Calculated properties

| crystal | system | method | remark | energy relative to the wurtzite phase [meV per formula unit] |
|---|---|---|---|---|
| zinc blende Al0.75Sc0.25N with As on 2.08% of the anion sites | stress-free, one quasi-random Al36Sc12N47As cell | HSE06 on r²SCAN+rVV10 geometries | not checked against measurements | 104.2 |
| layered hexagonal AlN co-doped with 25 cat% Ca and 25 cat% Sn, held flat | zero external stress, random alloy modelled by one Al₂₄Ca₁₂Sn₁₂N₄₈ SQS | HSE06 on r²SCAN+rVV10 geometries | not checked against measurements | 213.7 |
| rock salt GaN with Fe on 4.17% of the cation sites | stress-free, one quasi-random Ga46Fe2N48 cell | DFT-PBEsol | the same calculation in r2SCAN+rVV10 missed its lab check; a structure wasn't relaxed in its final electronic state | 826.4 |
| GaN in the NaCl (B1) structure containing 33.3% calcium and 16.7% niobium on the metal sites | zero external stress, random alloy modelled by one Ga₂₄Ca₁₆Nb₈N₄₈ SQS | HSE06 on r²SCAN+rVV10 geometries | the same calculation in r2SCAN+rVV10 missed its lab check | 163.0 |
| GaN in the NaCl (B1) structure containing 16.7% zinc and 16.7% tin on the metal sites | zero external stress, random alloy modelled by one Ga₃₂Zn₈Sn₈N₄₈ SQS | DFT-PBEsol | the same calculation in r2SCAN+rVV10 missed its lab check | 672.7 |
| Be/Sn co-doped zinc-blende GaN (4.17% Be and 4.17% Sn, as fractions of cation sites) | zero external stress, random alloy modelled by one Ga₄₄Be₂Sn₂N₄₈ SQS | DFT (LDA) | not checked against measurements | 18.0 |
| layered hexagonal AlN co-doped with 8.33 cat% Li and 8.33 cat% V, held flat | zero external stress, random alloy modelled by one Al₄₀Li₄V₄N₄₈ SQS | DFT-PBEsol | not checked against measurements; a structure has almost no gap, so the k-mesh may be too coarse | 42.9 |
| zb-ZnO:Zr with Zr on 4.17% of cation sites and compensating cation vacancies on 4.17% | zero external stress, random alloy modelled by one Zn₄₄Zr₂O₄₈ SQS | HSE06 on r²SCAN+rVV10 geometries | not checked against measurements | 9.6 |